Simulation summary

Compound, System, Theory, Remark, Result
"hydroxylated monoclinic HfO2(-111), with 2.3 terminal OH and 2.3 bridging OH per nm²", "reaction Hf(NEtMe)4 → Hf(NEtMe)3* + NEtMe* (with further changes of bonds; Hf(NEtMe)4 = tetrakis(ethylmethylamido)hafnium), 1.31 nm² cell, gas at 10 Pa", transition-state theory on rev-vdW-DF2//r²SCAN+rVV10, this method missed its lab check on sticking probabilities; crowded by its periodic images; with estimated vibrations, "log k (base 10, k in s⁻¹) for the surface reaction from the adsorbed state at 250 °C 6.1"
Cu(111) (clean surface), "reaction [CH3S]* + Ru(tmm)(CO)3 → [CH3S]Ru(tmm)(CO)2* + CO (Ru(tmm)(CO)3 = tricarbonyl(trimethylenemethane)ruthenium) at a full inhibitor layer of methanethiol (bound by MeSH → CH3S* + ½ H2; 6.1 per nm²), 1.48 nm² cell, gas at 10 Pa", transition-state theory on optB88-vdW//r²SCAN+rVV10, not checked against measurements; an unconfirmed saddle; with estimated vibrations, "log k (base 10, k in s⁻¹) for the surface reaction from the adsorbed state at 250 °C -5.8; log10 γ (γ = reaction probability per collision) at 250 °C -17.9"
"H/O/TiN(111) with a full O layer on the next-layer N sites and an H:O ratio of 1:3, H sitting on O", "reaction Mo(PhEt)2 → Mo(PhEt)* + PhEt (Mo(PhEt)2 = bis(ethylbenzene)molybdenum), 1.62 nm² cell, gas at 10 Pa", transition-state theory on optB88-vdW//r²SCAN+rVV10, "r2SCAN+rVV10 missed its lab check on sticking probabilities; from a constrained structure, not a true saddle; its electronic state is in doubt; with estimated vibrations", "log k (base 10, k in s⁻¹) for the surface reaction from the adsorbed state at 250 °C -14.2"
OH-terminated amorphous SiO2 (4.1 OH nm⁻²), "reaction O-[C6H15Si]* + Ru(EtCp)2 → O-Ru(EtCp)* + [C6H15Si]EtCp (Ru(EtCp)2 = bis(ethylcyclopentadienyl)ruthenium) at a full inhibitor layer of (tert-butyl)(dimethylamino)dimethylsilane (bound by SiMe2(tBu)(NMe2) + H* → SiC6H15* + C2H7N; 2.1 per nm²), less one molecule per cell,, 1.45 nm² cell, gas at 10 Pa", transition-state theory on optB88-vdW//r²SCAN+rVV10, "not checked against measurements; from a constrained structure, not a true saddle; one patch of a glass that a learned potential made; the slab has a lower form; with estimated vibrations", "log k (base 10, k in s⁻¹) for the surface reaction from the adsorbed state at 250 °C -38.1"
W(110) (clean surface), "reaction MoCp2H2 → C10H11Mo* + H* (by C-H scission; MoCp2H2 = bis(cyclopentadienyl)dihydridomolybdenum) at a full inhibitor layer of bis(dimethylamino)dimethylsilane (bound by SiMe2(NMe2)2 → SiC4H12N* + C2H6N*; 1.3 per nm²), 1.48 nm² cell, gas at 10 Pa", transition-state theory on rev-vdW-DF2//r²SCAN+rVV10, "not checked against measurements; an unconfirmed saddle; other bonds change too; the inhibitors move aside, over an unknown barrier; the top may be a constrained point on the way into the layer; with estimated vibrations", "log k (base 10, k in s⁻¹) for the surface reaction from the adsorbed state at 250 °C 3.5; log10 of the rate constant of the reverse reaction in s⁻¹ at 250 °C 4.8; log10 γ (γ = reaction probability per collision) at 250 °C -8.8"
Ru(0001) (clean surface), "reaction TiCl4 → TiCl3* + Cl* at a full inhibitor layer of bis(dimethylamino)dimethylsilane (bound by SiMe2(NMe2)2 → SiC6H17N2* + ½ H2; 1.9 per nm²), 1.57 nm² cell, gas at 10 Pa", transition-state theory on optB88-vdW//r²SCAN+rVV10, "not checked against measurements; from a constrained structure, not a true saddle; the adsorbed precursor is ionized, so this holds only at about one per cell; the inhibitors move aside, over an unknown barrier; the rate leaves out the wait in a deeper state, so may be far too fast; the top may be a constrained point on the way into the layer; with estimated vibrations", "log k (base 10, k in s⁻¹) for the surface reaction from the adsorbed state at 250 °C 8.6"
amorphous MoO3 with 4.1 OH per nm² (a model of molybdenum's native oxide), "reaction [C6H6N]* + Ru(tmm)(CO)3 → [C6H6N]Ru(tmm)(CO)2* + CO (Ru(tmm)(CO)3 = tricarbonyl(trimethylenemethane)ruthenium) at a full inhibitor layer of aniline (bound by aniline + OH* → C6H6N* + H2O; 2.7 per nm²), less one molecule per cell,, 1.46 nm² cell, gas at 10 Pa", transition-state theory on optB88-vdW//r²SCAN+rVV10, "not checked against measurements; a structure isn't fully relaxed; from a constrained structure, not a true saddle; one patch of a glass that a learned potential made; with estimated vibrations", "log k (base 10, k in s⁻¹) for the surface reaction from the adsorbed state at 250 °C -9.9"
"NH2/NH-terminated amorphous Si3N4 (4.3 NH2/nm², 4.3 NH/nm²)", "reaction Mo(CO)6 → Mo(CO)5* + CO at a full inhibitor layer of octylphosphonic acid (bound by OctPO3H2 + NH2* → PC8H18O3* + NH3; 4.3 per nm²), less one molecule per cell,, 1.16 nm² cell, gas at 10 Pa", transition-state theory on HSE06-D3(BJ)//r²SCAN+rVV10, "not checked against measurements; a structure isn't fully relaxed; from a constrained structure, not a true saddle; its edge-sharing tetrahedra may be unusually reactive; one patch of a glass that a learned potential made; the reference layer relaxed to a lower form; the slab has a lower form; with estimated vibrations", "log k (base 10, k in s⁻¹) for the surface reaction from the adsorbed state at 250 °C -47.3"